According to r2SCAN, a (11-20)-oriented slab of Fe1 O2 Pt1 (≈8-Å-thick layer with the outermost Fe substituted by Co, indices in the ordered crystal's lattice basis) (remark: doubtful: the cells may be in different spin or electronic states, so their differences needn't come from the stated change) has a magnetic moment per atom of 0.84 μB per atom.
According to r2SCAN+D3(BJ)-ATM, trigonal Rb1 S1 Tl1 (P3m1) has a mean atomic volume of 33.7 A^3/atom.
At the r2SCAN level, tetragonal Cr7 V1 (I4/mmm) shows a N(E) within ~0.2 eV of E_F of 0.537 states/eV per atom.
At the r2SCAN level, a vanadium-on-silicon substitution in β-cristobalite SiO2 (I-42d) (1 out of 16) (remark: doubtful) shows a calculated widest gap in the density of states around E_F of 3.019 eV. In experiments on undoped SiO2 (phase not stated), the band gap is 9.0 eV (indirect).
At the TASK level, orthorhombic N4 V1 W3 (Pmm2) shows a N(E) within ~0.4 eV of E_F of 0.489 states/eV per atom.
According to r2SCAN, hexagonal Ir1 Sn1 U1(10-10) (P-62m) (6.3 Å thick film) has a magnetic moment per atom of 0.79 μB per atom.
At the rVV10 level, trigonal Hf1 S1 Se3 Ta1 (P3m1) shows a N(E) within ~0.4 eV of E_F of 0.389 states/eV per atom.
According to r2SCAN, a neutral carbon self-interstitial (C_i) in gaspéite (NiCO3) (periodic cell with 40 atoms) (remark: not the ground state) has a largest host-atom relaxation distance of 0.644 Å.
According to HSE06, monoclinic Ag1 Cu4(0 0 1) (C2/m) (12.4 Å thick film) has a calculated band gap of 0.00 eV.
According to PET-OMAD-S (machine-learned potential), trigonal C1 N1 Sn2 Zr4 (P-3m1) has a G_VRH of 71.18 GPa, a VRH Young's modulus of 180.6 GPa, a C11 of 207.7 GPa, a C12 of 81.89 GPa, a C13 of 89.85 GPa and a C33 of 233.2 GPa.
According to r2SCAN, a neutral V vacancy in Nb3V2N5 (P-6m2) (40-atom cell, from the pure elements) has an E_form of 4.20 eV.
According to EAM (force field), hexagonal Al1 Pd1 Ti1 (P6_3/mmc) has a G_VRH of 25.81 GPa, a VRH Young's modulus of 70.85 GPa, a C11 of 142.4 GPa, a C12 of 80.08 GPa, a C13 of 51.51 GPa and a C33 of 182.2 GPa.
At the LDA level, rhombohedral Ba1 Pt3(10-10) (R-3m) (6.6 Å thick film) shows a N(E) within ~0.2 eV of E_F of 0.714 states/eV per atom.
At the HSE06 level, the (100) surface of NbPt6Ni2 (C2/m) (16.5 Å film) shows a calculated band gap of 0.00 eV.
According to r2SCAN+SOC, the (11-20) surface of NaLuSe2 (R-3m) (8.0 Å film) has a surface energy γ of 0.76 J m-2.
According to r2SCAN+rVV10, In substituting for Sn (site 2 of 2) in SnSiGe2 (Pmc21) (1 in 8) (remark: doubtful) has an energy of substitution of 0.26 eV.
According to r2SCAN+D3(BJ), a boron-on-germanium substitution (BGe) in orthorhombic CuGeO3 (1 out of 8) (remark: not the ground state) has a cell parameter a of 8.260 Å, a b-axis length of 2.892 Å, a c lattice constant of 4.778 Å, an average distance from the dopant site to its 4 nearest neighbors of 1.500 Å and a volume change per atom of -2.755 %.
According to r2SCAN, a titanium-on-lutetium substitution (Ti_Lu) in scheelite LuVO4 (1 out of 4) has a net spin magnetization integrated over the cell of 1 μB and a maximum site-projected spin moment of 0.712 μB.
According to r2SCAN+rVV10, an indium-on-vanadium substitution (In_V) (site 1 of 3) in orthorhombic Hf1 O8 V3 (Pmmm) (1 out of 9) has a N(E) within ~0.4 eV of E_F of 0.295 states/eV per atom, a spin polarisation near the Fermi level of 98.50 %, a net spin magnetization integrated over the cell of 7 μB and a maximum site-projected spin moment of 0.995 μB.
At the PBEsol level, orthorhombic Ce1 Cu1 La1 O4 (Cmcm) shows a ρ of 7.198 g/cm^3, a mean distance to the closest neighbouring atom of 2.172 Å, a cell parameter a of 5.608 Å, a b-axis length of 11.98 Å, a c lattice constant of 5.586 Å and a mean interatomic distance between lanthanum and its 4 nearest neighbouring atoms of 2.413 Å.
At the rev-vdW-DF2 level, rhombohedral Ir1 Ni1(10-10) (R-3m) (6.1 Å thick film) (remark: doubtful: it includes the strain energy of another functional's geometry) shows a surface energy γ of 2.83 J m-2.
At the SOGGA level, a rhenium-on-zinc substitution (ReZn) in wurtzite ZnS (P6_3mc) (1 out of 24) (remark: doubtful: it includes the strain energy of another functional's geometry) shows an energy of substitution of 5.12 eV.
At the r2SCAN-L level, Sb substituting for Se (site 2 of 4) in 6R-TaSe2 (R3m) (1 in 16) (remark: doubtful: it includes the strain energy of another functional's geometry) shows an energy of substitution of 2.19 eV.
At the HSE06 level, a europium-on-strontium substitution (EuSr) in tetragonal Ba2 In1 Sr1 (P4/mmm) (1 out of 8) shows an energy of substitution of 0.09 eV.
At the HSE06 level, tetragonal Si1 Te4 Tl2 Zn1(1 0 0) (I-42m) (12.5 Å thick film) shows a calculated lowest direct band-gap energy E_dir of 1.228 eV.
At the PBEsol level, a barium-on-strontium substitution (BaSr) in tetragonal Bi6 Ca1 Sr1 (P4/mmm) (1 out of 4) (remark: doubtful) shows a N(E) within ~0.4 eV of E_F of 0.535 states/eV per atom.
At the PBEsol level, cubic H6 Rb3 Rh1(1 1 0) (Fm-3m) (9.1 Å thick film) shows a surface energy γ of 0.38 J m-2.
According to HSE06, orthorhombic Bi1 La2 O2 (Fmmm) has a calculated band gap of 0.00 eV.
At the PBEsol level, tetragonal Fe4 Hf5 Mn1(1 1 0) (P4/mmm) (6.6 Å thick film) shows a magnetic moment per atom of 0.39 μB per atom.
According to PBEsol, tetragonal Ag1 Ni2 Si1 (P4/mmm) has a θ_D from elastic constants of 399.7 K.
According to r2SCAN, H substituting for O in β-PbO2 (P42/mnm) (1 in 16) has an energy of substitution of 2.19 eV.
According to HISS, a manganese-on-titanium substitution (MnTi) (site 1 of 2) in orthorhombic Al1 Pd1 Pt2 Ti3 Zn2 (Amm2) (16.7% Mn-doped) (remark: doubtful: the cells may be in different spin or electronic states, so their differences needn't come from the stated change) has a N(E) within ~0.4 eV of E_F of 0.308 states/eV per atom.